Formula	Space group	Method	Remark	E$_{mix}$ (ref. AgCd$_{2}$GaS$_{4}$ and AgCd$_{2}$GaSe$_{4}$, both I$\bar{4}$2m) [meV per atom]
monoclinic AgCd$_{2}$GaSe$_{3}$S	Cm, No. 8	HISS	doubtful: it includes the strain energy of another functional's geometry	3.396